{"compound": "titanium diboride (TiB2)", "space_group": "P6/mmm, hexagonal", "system": "fluorine trapped by the boron vacancy, F coordination: 3 Ti + 4 B, vacancy E_f included, F ref.: HF with H2 evolved, B ref.: pure element", "method": "r²SCAN+rVV10 on rescaled r²SCAN geometries", "remark": "not checked against measurements", "solution energy (without zero-point energy) [eV]": 6.22, "solution energy (with zero-point energy from r2SCAN) [eV]": 6.19}